First-principles data

GGA-PBEsol predicts that blue gold (In<sub>2</sub>Au) has an incompressibility of 68 GPa.